cubic In2O3, titanium–oxygen defect pair (Ti(In)–O(i)), charge 0, spin 1/2, on the In site with 6 O at a mean 2.19 Å, about C1 symmetry, nucleus: In with 6 O at 2.12 to 2.27 Å, 2.64 Å from the atom with the most spin; DD-PBE0 on HSE06 geometries (remark: this charge is never the stable one; the sign means little, as η is near 1); NQCC of ¹¹⁵In 156 MHz
monoclinic ZnGaInO4 in P2/m, fluorine–lithium defect pair (FO–LiZn), Ga and Zn ordered in rows, charge +1, spin 1/2, on the O site with 3 In and 1 Zn at a mean 2.12 Å, about Cs symmetry, nucleus: In with 6 O at 2.14 to 2.24 Å, 4.58 Å from the atom with the most spin, mean of 2 alike; PBEsol on HSE06 geometries (remark: the sign means little, as η is near 1); NQCC of ¹¹⁵In 158 MHz